{"formula": "KCrO2", "sg": "R-3m", "xc": "r2SCANh", "r2SCANh band gap [eV]": 4.25, "ΔEg (smallest vertical gap minus band gap, r²SCANh) [eV]": 0.15}
{"formula": "hexagonal LiZnSb", "sg": "P63mc", "xc": "r2SCANh", "calculated Eg [eV]": 1.18}
{"formula": "monoclinic NpAcO4", "sg": "P2_1/c", "xc": "r²SCAN", "volume per atom [Å^3/atom]": 15.7}
{"formula": "orthorhombic PtK2P2", "sg": "Cmcm", "xc": "r²SCAN", "enthalpy of formation [eV atom⁻¹]": -0.66}